polar Pca2₁ phase of Hf₀.₅Zr₀.₅O₂ with 12.5 cat.% Y and compensating vacancies on 3.12% of O sites, (111) film, -2% biaxial strain, one Hf₁₄Zr₁₄Y₄O₆₂ SQS
functional: r2SCAN+rVV10
remark: not checked against measurements
mean static permittivity (at fixed strain): 22.7
static permittivity normal to the film (at fixed strain): 23.6
mean optical permittivity: 4.73
static permittivity along the long axis a (at fixed strain): 19.6
static permittivity along b (at fixed strain): 23.0
static permittivity along the polar axis c (at fixed strain): 25.6

bare Pt(111) slab, reaction Ru(tmm)(CO)3 → C7H5O3Ru* + H* (by C-H scission; Ru(tmm)(CO)3 = tricarbonyl(trimethylenemethane)ruthenium) at a full inhibitor layer of (dimethylamino)trimethylsilane (bound by SiMe3(NMe2) → SiC5H14N* + ½ H2; 1.8 per nm²), supercell area of 1.67 nm²
functional: rev-vdW-DF2//r2SCAN+rVV10
remark: not checked against measurements; the inhibitors move aside, over an unknown barrier
transition-state energy (relative to the separated reactants): 1.26 eV
activation barrier (from the adsorbed state): 1.70 eV
shift of the transition-state energy by the inhibitor (inhibited less uninhibited surface, each at its best site): 3.59 eV

bare AlN(10-10), surface Al atom (bonded to 4 N, and to Al of the adsorbate; 1.1 Å below the adsorbate-free surface's top heavy atom) beside reacted AlCl3 (split into AlCl2 (on Al and N) and Cl (on Al)), coverage 1.08 per nm²
functional: r2SCAN+rVV10
remark: other products may be lower
shortest bond length Al-N: 1.81 Å
longest bond length Al-N: 1.91 Å
bond length Al-Al (to the adsorbate): 2.44 Å

aqueous reaction SiF₃-N(SiH₃)₂ + H₂F₃⁻ (Si–N scission, SiN_x cluster model), associative attack at 1 molar etchant, with 3 more water molecules included explicitly
functional: ωB97M-V/SMD//B3LYP-D4
remark: this method missed its lab check; the change with temperature is unreliable; ωB97M-V's Si-N barriers are far below those from measured etch rates
Gibbs energy barrier at 80 °C (largest rise from the reactants or any minimum reached first): 36.8 kJ/mol
log10 of the Eyring rate per bond in s⁻¹ (80 °C, 1 mol/L of etchant): 7.4

gas-phase reaction AlH2(dmap) → AlH(CH3N(CH2)CH2CH(CH3)O) + H2, dmap: 1-dimethylamino-2-propoxide
functional: PBE0-D3(BJ)
remark: the same calculation in ωB97M-V missed its lab check on main-group barriers
activation enthalpy at 298 K (one step): 211.9 kJ/mol
activation entropy at 298 K and 1 bar (one step): -8 J/(mol K)

gaseous Zn(allyl)Me, name: (allyl)(methyl)zinc
functional: binary-encounter-Bethe (BEB) theory on Hartree-Fock orbitals with an ωB97M-V threshold
remark: not checked against measurements
electron-impact ionization rate coefficient (Maxwellian electrons, kT = 2 eV): 5.1e-16 m³/s
electron-impact ionization rate coefficient (Maxwellian electrons, kT = 3 eV): 3.4e-15 m³/s
electron-impact ionization rate coefficient (Maxwellian electrons, kT = 5 eV): 2e-14 m³/s
electron-impact ionization rate coefficient (Maxwellian electrons, kT = 10 eV): 9.6e-14 m³/s

bare TiN(100) versus amorphous SiO2 with 4.1 OH per nm², initial uptake of bis(ethylbenzene)molybdenum after the inhibitor aniline (100 Pa; a full layer wherever it stays), precursor at 10 Pa
functional: transition-state theory on optB88-vdW//r2SCAN+rVV10 (no better than guessing on published processes)
remark: r2SCAN+rVV10 missed its lab check on sticking probabilities; first steps on ideal surfaces, not a film's selectivity; one patch of a glass that a learned potential made; the limits are for a further step that takes 1 s or no time; the slab has a lower form; this approach missed its lab check on selectivity; uptake on SiO2 is rough; uptake on TiN(100) may be too low
lower limit of log10 of the uptake rate on TiN(100) over that on SiO2 (150 °C): -46.7
lower limit of log10 of the uptake rate on TiN(100) over that on SiO2 (250 °C): -36.8
lower limit of log10 of the uptake rate on TiN(100) over that on SiO2 (350 °C): -30.9
upper limit of log10 of the uptake rate on TiN(100) over that on SiO2 (150 °C): -43.5
upper limit of log10 of the uptake rate on TiN(100) over that on SiO2 (250 °C): -32.5
upper limit of log10 of the uptake rate on TiN(100) over that on SiO2 (350 °C): -25.1

a-In–Ga–Zn–O with cation ratio In:Ga:Zn = 3:1:2, Zn atom (bonded to 4 O at 1.93 to 2.02 Å), defect-free, melt-quenched sample 4
functional: HSE06 on r2SCAN geometries
remark: such values missed their lab check; a learned potential made the glass
quadrupole coupling C_Q of ⁶⁷Zn: 17.2 MHz